DFT (r2SCAN) predicts that Ba<sub>2</sub>Pd<sub>2</sub>S<sub>3</sub>Se (space group Pm, no. 6) has a Debye temperature (elastic) of 204.8 K. DFT (PBEsol) gives AlMo<sub>2</sub> (space group P-3m1, no. 164) a Debye temperature (elastic) of 450.1 K. DFT (PBEsol) predicts that Si<sub>2</sub>TiV<sub>2</sub>W (space group Pm, no. 6) has a Debye temperature (elastic) of 395.7 K. DFT (r2SCAN) gives AlO<sub>4</sub>V (space group Cmcm, no. 63) a Debye temperature (elastic) of 679.2 K. DFT (r2SCAN) predicts that Rh<sub>3</sub>Sn (space group Fmmm, no. 69) has a Debye temperature (elastic) of 366.3 K. PET-OMat-S (machine-learned potential) gives Al<sub>4</sub>CoNiPt<sub>4</sub> (space group Amm2, no. 38) a Debye temperature (elastic) of 275.6 K. SevenNet-0 (machine-learned potential) gives K<sub>2</sub>Ni<sub>4</sub>Se<sub>3</sub>Te (space group Amm2, no. 38) (remark: doubtful: it relaxed to a cell whose proportions differ from the given one's by over 8%) a Debye temperature (elastic) of 160.2 K. DFT (PBEsol) gives Br<sub>6</sub>Ca<sub>2</sub>KNa (space group R3, no. 146) a Debye temperature (elastic) of 166.7 K.